Si(111), with one H on each top Si atom, etch step (*Si)GeCl3 + HF(g) → *SiH + GeCl3F(g) (HF breaking the last Ge-Si back bond), 1.15 nm² cell | r2SCAN+rVV10 | bond distance of the new Si–H bond in the final state 1.50 Å